{"formula": "film of orthorhombic Ag2SeO4(001) on SiC(111)B (F-43m)", "xc": "r2SCAN+rVV10 with HSE06 band edges", "band offset VBM(Ag2SeO4) − VBM(SiC) [eV]": 0.04, "band offset CBM(Ag2SeO4) − CBM(SiC) [eV]": -0.14}